DFT results

According to DFT-PBE, S substituting for N (site 7 of 8) in YSc5In2N8 (R3m) (1 in 24) has a substitutional energy of 0.57 eV.
According to SevenNet-0+D3(BJ) (machine-learned potential), the point defect Ti(Ta) in Ta₂O₅ (tantala) (Cmmm, No. 65) (site fraction 1/8) has a substitutional energy of 1.33 eV.